PBEsol0 gives Ba2SnTiO6 [#38] a calculated VBM–CBM gap of 3.99 eV.
DFT-r2SCAN predicts that WAl3N2 [#44] (remark: doubtful) has a formation enthalpy of -0.29 eV per atom.